Calculated properties

- hydrogen loss from adsorbed Ti(CH₃)Cl₃ (Ti(CH₃)Cl₃* → Ti(CH₂)Cl₃* + H*) on the Si-terminated C54-TiSi₂(111) slab carrying 8.8 preadsorbed CH₃/nm², A = 1.36 nm²: harmonic transition-state theory on RPBE//rev-vdW-DF2 (remark: the surface itself rearranges; the layer rearranges into a higher form than its reference, and a lower one may exist; may include a further rebuilding of the surface; may be too fast, as any rise to the separated fragments isn't counted) log10(sr) at 300 °C, with sr the reactive sticking coefficient without blocking by the layer -40.1
- baddeleyite-type HfO₂, complex of zirconium on the hafnium site and lutetium on the hafnium site, charge 0, spin 1/2, about C1 symmetry, nucleus: Lu with 7 O at 2.14 to 2.33 Å, part of the defect, 2.25 Å from the atom with the most spin: DD-PBE0 on HSE06 geometries integrated spin magnetization in the atom's Voronoi volume -0.001 electrons